DFT results

Calculations on Ba replacing La in hexagonal La-Rh-Ga compound LaRh3Ga2 in P6/mmm (1 in 6) with HSE yield a density of states within about 0.4 eV of the Fermi energy of 0.382 states/eV per atom. With GGA-PBEsol, we obtain for the (100) facet of tetragonal Co2B (dicobalt boride) in I4/mcm (7.4 Å film) a net magnetization of 0.68 μB/atom.